crystal & symmetry & case & functional & result \\
\hline
Ba6Sr2Pd & Fm-3m & - & r2SCAN+rVV10 & mass density 3.58 g cm⁻³; cohesive energy 2.55 eV atom⁻¹; D(E_F) 0.895 per eV per atom \\
Li5GeP3 & Imm2 & - & TASK & theoretical TASK band gap indirectness (E_dir − E_g) 0.03 eV \\
Zn₂GeP₂Se & I4̄m2, No. 119 & - & r²SCAN & E_f -0.45 eV atom⁻¹ \\
ZnGeS₂ & P3m1, No. 156 & - & r²SCAN & theoretical minimum direct band gap 1.86 eV \\
ordered IrHg₀.₅Zn₀.₅In₂ & P4₂/m, No. 84 & - & HSE06 & theoretical E_gap 0.30 eV \\
ErOI & P4/nmm, No. 129 & - & r2SCAN+rVV10 & bulk modulus B_0 40 GPa \\
SrLa₂O₄ & Pnma, No. 62 & - & r²SCAN & net magnetization 0.00 Bohr magnetons per atom \\
zirconium tritelluride & Cmcm, No. 63 & - & r2SCAN+D4 & visible light transmission (VLT) at 10 nm film thickness 25 %; width of the photon-energy range with indefinite permittivity 0.70 eV; chroma √(a*² + b*²) 6; lightness index L* 76; redness (a*) -4; colour coordinate b* 4 \\
Lu₂CrTaO₇ & P4₁22, No. 91 & temperature: 300 & Boltzmann equation in r2SCAN+U & average frequency-normalised phonon broadening at 300 K at the r2SCAN+U level 17.6 % \\
Li₃Ti₄Pt₄In₃Sn & R3m, No. 160 & - & r2SCAN+rVV10 & mass density 9.78 g cm⁻³; energy relative to competing phases 9 meV/atom; cohesive energy 4.80 eV atom⁻¹ \\
ScSeS & P-1 & - & HSE06 & theoretical minimum direct band gap 1.99 eV; theoretical fundamental gap including spin–orbit effects 1.93 eV \\
SbAsTe₃ & C2/m, No. 12 & - & r2SCAN+rVV10 & volume 31.5 A^3/atom \\